First-principles data

## TiN(111), with a full layer of O in the places of the next N, and H on one O in three, aniline adsorbed, 0.93 nm² cell, gas at 10 Pa
transition-state theory on r²SCAN+rVV10 results
remark: not checked against measurements
lg θ<sub>eq</sub> for molecular adsorption at 250 °C, with no reactions considered: -5.1